Calculated properties

formula; system; theory; remark; result
C2/m β-Ga2O3 with 4.17% Re-for-Ga substitution (1.6×10²¹ dopants per cm³); neutral dopant in a periodic supercell, site coordinated by 6 O, undoped r2SCAN lattice parameters, C_s site symmetry, without SOC; TASK on r2SCAN geometries; "the same calculation in HSE06 missed its lab check; dopant states pin the Fermi level, so the carrier count is an estimate"; "optical effective mass along a (undoped host with as many electrons in rigid bands) 0.322 m_e; optical effective mass along b (undoped host with as many electrons in rigid bands) 0.318 m_e; optical effective mass normal to a and b (undoped host with as many electrons in rigid bands) 0.307 m_e"
MgZnO2 (Pmc21) with 3.12% of the O sites occupied by F (1.3×10²¹ cm⁻³); ordered alloy, periodic array of neutral dopants, site beside 2 Mg and 2 Zn, at the undoped r2SCAN lattice, site symmetry m, no spin-orbit coupling; HSE06 on r2SCAN geometries; "this method missed its lab check; another form is close in energy, and other methods may prefer it"; "optical effective mass along a (undoped host with as many electrons in rigid bands) 0.480 m_e; optical effective mass along b (undoped host with as many electrons in rigid bands) 0.496 m_e; optical effective mass along c (undoped host with as many electrons in rigid bands) 0.488 m_e"